{"formula": "Cr2CoRh", "sg": "Pmmm", "xc": "r2SCAN", "largest local spin moment inside an integration sphere [μB]": 2.75}
{"formula": "Pb2ReF8", "sg": "P-1", "xc": "r2SCAN+rVV10", "largest local spin moment inside an integration sphere [μB]": 1.46}
{"formula": "TlNi2S2", "sg": "I4/mmm", "xc": "r2SCAN", "largest local spin moment inside an integration sphere [μB]": 1.02}
{"formula": "Mn3PtS8", "sg": "R-3m", "xc": "r2SCAN+rVV10", "largest local spin moment inside an integration sphere [μB]": 2.98}
{"formula": "AgUBr6", "sg": "C2", "xc": "r2SCAN+rVV10", "largest local spin moment inside an integration sphere [μB]": 1.22}
{"formula": "BaCo3V2O8(OH)2", "sg": "R-3m", "xc": "r2SCAN+U", "largest local spin moment inside an integration sphere [μB]": 2.54}
{"formula": "CaCuPtO4", "sg": "Imma", "xc": "r2SCAN+U", "largest local spin moment inside an integration sphere [μB]": 0.67, "energy difference E_non-AM − EAM between the most stable non-altermagnetic and altermagnetic orders [meV per magnetic atom]": -8.4}
{"formula": "In7IrVO8", "sg": "F-43m", "xc": "r2SCAN", "largest local spin moment inside an integration sphere [μB]": 0.73}
{"formula": "Cr6CN", "sg": "P-1", "xc": "r2SCAN", "largest local spin moment inside an integration sphere [μB]": 2.19}
{"formula": "RbKFe2I8", "sg": "C2/m", "xc": "r2SCAN+U+rVV10", "largest local spin moment inside an integration sphere [μB]": 3.83}
{"formula": "La3Fe2Ga9", "sg": "Immm", "xc": "r2SCAN", "largest local spin moment inside an integration sphere [μB]": 2.68}
{"formula": "NiPtTeO6", "sg": "P4_2nm", "xc": "r2SCAN+U", "largest local spin moment inside an integration sphere [μB]": 1.68, "energy difference E_non-AM − EAM between the most stable non-altermagnetic and altermagnetic orders [meV per magnetic atom]": -6.2}
{"formula": "Ca3LaCr2Ti2O12", "sg": "P1", "xc": "r2SCAN+U", "largest local spin moment inside an integration sphere [μB]": 2.25}
{"formula": "FeAlF6", "sg": "R-3", "xc": "r2SCAN+U", "largest local spin moment inside an integration sphere [μB]": 4.13}
{"formula": "EuAg4In8", "sg": "I4/mmm", "xc": "r2SCAN", "largest local spin moment inside an integration sphere [μB]": 6.93}
{"formula": "Ag2NiSnF8", "sg": "P2/m", "xc": "r2SCAN+U", "largest local spin moment inside an integration sphere [μB]": 1.71}
{"formula": "CdMoSbO6", "sg": "P42nm", "xc": "r2SCAN+U", "largest local spin moment inside an integration sphere [μB]": 0.54, "average spin splitting in the highest 1 eV of occupied states [eV]": 0.053, "average spin splitting within 1 eV above the conduction band minimum [eV]": 0.078, "energy difference E_non-AM − EAM between the most stable non-altermagnetic and altermagnetic orders [meV per magnetic atom]": 0.8}
{"formula": "LaFeGa4", "sg": "Pmma", "xc": "r2SCAN", "largest local spin moment inside an integration sphere [μB]": 1.90}
{"formula": "C8H11FeO5", "sg": "P2_1/m", "xc": "r2SCAN+rVV10", "largest local spin moment inside an integration sphere [μB]": 3.92, "average spin splitting in the highest 1 eV of occupied states [eV]": 0.009, "average spin splitting within 1 eV above the conduction band minimum [eV]": 0.001}
{"formula": "CaNiP2O7", "sg": "P-1", "xc": "r2SCAN+U", "largest local spin moment inside an integration sphere [μB]": 1.75}
{"formula": "CoSe", "sg": "Pmmn", "xc": "r2SCAN+rVV10", "largest local spin moment inside an integration sphere [μB]": 1.82}
{"formula": "Sr2MnIrO6", "sg": "I4/m", "xc": "r2SCAN+U", "largest local spin moment inside an integration sphere [μB]": 3.35}
{"formula": "TlFePaO5", "sg": "P-1", "xc": "r2SCAN+U", "largest local spin moment inside an integration sphere [μB]": 3.73}
{"formula": "BiNiPuO6", "sg": "P-31c", "xc": "r2SCAN+U", "largest local spin moment inside an integration sphere [μB]": 1.67}